First-principles data

Pt2Pd2Ni2AlGa in Pmmm, SL with (m, n) = (1, 1) by DFT-HSE06 => mean density of states in a window of roughly ±0.4 eV centred on E_F 0.203 states/eV per atom, spin polarisation near the Fermi level -16.70 %, maximum local spin moment 0.929 Bohr magnetons
MoIr2Ga in P4/mmm by DFT-r2SCAN => mean density of states in a window of roughly ±0.4 eV centred on E_F 0.397 states/eV per atom
TiAlB4 in P6/mmm, SL with (m, n) = (1, 1) by HSE12s => mean density of states in a window of roughly ±0.4 eV centred on E_F 0.200 states/eV per atom
K2Na2PoTe in P4mm, SL with (m, n) = (1, 1) by PET-MAD-S 1.6 (machine-learned potential) => Hill-averaged shear modulus G_H 9.71 GPa, Hill Young's modulus E_H 24.47 GPa, highest zone-center phonon frequency of the computed cell 190.6 cm^-1, Voigt-Reuss-Hill Poisson ratio ν_VRH 0.260, isotropic aggregate V_P 2.890 km/s, shear sound speed (polycrystalline) 1.646 km/s